formula & symmetry & case & functional & remark & result \\
\hline
TaNbMoMn (110) surface & P4mm & 11.0 Å thick film & HISS & doubtful: the cells may be in different spin or electronic states, so their differences needn't come from the stated change & density of states within about 0.2 eV of the Fermi level 0.589 states/eV per atom \\
NbW$_{2}$SSe$_{5}$ & Cm & - & r2SCAN+D3(BJ) & - & density of states within about 0.4 eV of the Fermi level 0.324 states/eV per atom \\